Simulation summary

HSE predicts that a v_Al-Mg_Al pair in α-aluminum oxide (-1 charge state, S = 1/2, symmetry close to C1) (remark: the ground state is unsure) has a total spin-up minus spin-down population of the Al atoms of -0.01 electrons, a total spin-up minus spin-down population of the Mg atoms of 0.00 electrons and a total spin-up minus spin-down population of the O atoms of 1.01 electrons.

HSE predicts that a Fe_i-Al_Si pair in silicon (q = +1, S = 2, approx. Cs point group) has a total spin-up minus spin-down population of the Al atoms of 0.08 electrons, a total spin-up minus spin-down population of the Fe atoms of 3.16 electrons and a total spin-up minus spin-down population of the Si atoms of 0.76 electrons.

PBEsol on HSE06 geometries gives a H_i-Al_Si pair in alpha-quartz silicon dioxide (P3_221, #154) (-1 charge state, S = 1/2, symmetry close to C1) (remark: this charge is never the stable one) a total spin-up minus spin-down population of the Al atoms of 0.00 electrons, a total spin-up minus spin-down population of the H atoms of 0.79 electrons, a total spin-up minus spin-down population of the O atoms of 0.20 electrons and a total spin-up minus spin-down population of the Si atoms of 0.01 electrons.

r2SCAN on HSE06 geometries gives a H_i-v_Al pair in aluminum nitride (q = 0, S = 1, approx. Cs point group) a total spin-up minus spin-down population of the Al atoms of 0.00 electrons, a total spin-up minus spin-down population of the H atoms of 0.01 electrons and a total spin-up minus spin-down population of the N atoms of 1.99 electrons.

DD-PBE0 on HSE06 geometries predicts that Al on Ti's site in anatase TiO2 (I41/amd) (charge 0, spin 1/2, about Cs symmetry) (remark: a lower, rearranged state exists) has a total spin-up minus spin-down population of the Al atoms of -0.01 electrons, a total spin-up minus spin-down population of the O atoms of 1.05 electrons and a total spin-up minus spin-down population of the Ti atoms of -0.04 electrons.

r2SCAN on HSE06 geometries predicts that the point defect Al_Zr in monoclinic zirconium dioxide (Q = +1, S = 1, ~C1) (remark: a lower, rearranged state exists) has a total spin-up minus spin-down population of the Al atoms of -0.01 electrons, a total spin-up minus spin-down population of the O atoms of 2.08 electrons and a total spin-up minus spin-down population of the Zr atoms of -0.07 electrons.

HSE gives a N_i-Al_Ga pair in gallium(III) nitride (0 charge state, S = 1/2, symmetry close to C1) a total spin-up minus spin-down population of the Al atoms of 0.01 electrons, a total spin-up minus spin-down population of the Ga atoms of 0.06 electrons and a total spin-up minus spin-down population of the N atoms of 0.93 electrons.

PBEsol on HSE06 geometries gives a v_Ga-Al_Ga pair in IGZO (P2/m, #10) (Ga/Zn row ordering, q = -2, S = 1/2, near-Cs symmetry) a total spin-up minus spin-down population of the Al atoms of -0.01 electrons, a total spin-up minus spin-down population of the Ga atoms of 0.00 electrons, a total spin-up minus spin-down population of the In atoms of 0.00 electrons, a total spin-up minus spin-down population of the O atoms of 0.97 electrons and a total spin-up minus spin-down population of the Zn atoms of 0.04 electrons.